crystal & space group & system & method & remark & result \\
\hline
tetragonal MgIr$_{4}$ & #87 & - & OFR2 & doubtful: it includes the strain energy of another functional's geometry & E$_{form}$ -0.1 eV atom⁻¹ \\
tetragonal Y$_{2}$PtAl (110) surface & #123 & 12.5 Å thick & HSE06 hybrid DFT & - & work function 3.6 eV \\
HfNb6AlC4 & P-6m2 & neutral Hf-on-Nb antisite (site 2 of 3), 48-atom cell & r2SCAN meta-GGA & - & average outward displacement of the defect's nearest neighbors 0.019 Å; maximum atomic displacement in the host lattice 0.046 Å \\
rhombohedral barium hexafluoroplumbate & #166 & neutral F vacancy (VF), 24-atom supercell & GGA-PBEsol & - & calculated largest eigenvalue gap in the neighborhood of the Fermi level 2.828 eV; calculated electronic gap between occupied and empty levels 0.212 eV \\
monoclinic Bi$_{2}$Sb$_{4}$S$_{3}$Te$_{6}$ & #8 & 2D sheet, 1L & HSE06+D3 & - & CBM depth below vacuum 4.4 eV \\
cubic STO & - & As on the O site (AsO), 1 in every 24 substituted & HISS & - & total magnetization of the cell 1 μB; largest atomic spin magnetic moment 0.402 μB \\
L12 Pd$_{3}$Cu (311) surface & - & 11.5 Å thick & HSE06 hybrid DFT & doubtful & near-Fermi-level density of states (DOS, window half-width ≈ 0.2 eV) 0.673 states/eV per atom \\
hexagonal Pd$_{3}$Ag & #194 & - & MACE-MPA-0 (machine-learned potential) & - & E$_{form}$ 0.0 eV atom⁻¹ \\